Al2PAs (space group R3m), (11-20) surface, 15.8 Å film; HSE06@PBE; electron affinity (EA): 4.16 eV
Si (space group Ia-3), (001) surface, 13.3 Å film, hydrogen-capped; LDA; electron affinity (EA): 4.13 eV
Hg2 Te3 Zn1, thin (010)-oriented layer, about 13 Å thick ({110} on the underlying cubic axes), with S for the outermost Te; LDA; electron affinity (EA): 5.06 eV
akimotoite (MgSiO3) (space group R-3, #148), (0001)-oriented surface, 13.7 Å film; revTPSS; electron affinity (EA): 0.77 eV
anti-K2NiF4-type Ca4As2O, (100)-oriented surface, 4.5 Å film; PBEsol; electron affinity (EA): 2.15 eV
Hf2 Se6 Zr1 (space group C2/m, #12), freestanding sheet, 3 layers; PBE0@PBE; electron affinity (EA): 4.46 eV
ordered Sc0.5In0.5N (space group Pmmn, #59), (010)-oriented surface, 9.1 Å film; PBE; electron affinity (EA): 2.77 eV
Se1 Te1 W1 (space group R3m, #160), freestanding sheet, 2 layers; B3LYP (remark: doubtful); electron affinity (EA): 2.66 eV
3R-MoSSe, freestanding sheet, 1 layer; PBE+D2 (remark: doubtful); electron affinity (EA): 4.32 eV
orthorhombic tridymite (SiO2) (space group C2221, #20), (110)-oriented surface, 13.2 Å film; PBEsol+D3; electron affinity (EA): 4.54 eV [experiment: SiO2 (amorphous): electron affinity 0.9 eV (300 K, approximate)]
Pb1 Se1 Sn1 Te1 (space group R3m, #160), (11-20)-oriented surface, 6.7 Å film; PBE; electron affinity (EA): 3.99 eV
InSb-I, (110)-oriented surface, 11.7 Å film; HSE06; electron affinity (EA): 3.71 eV [experiment: electron affinity 4.59 eV (single crystal, (110) face, photoelectric threshold minus gap)]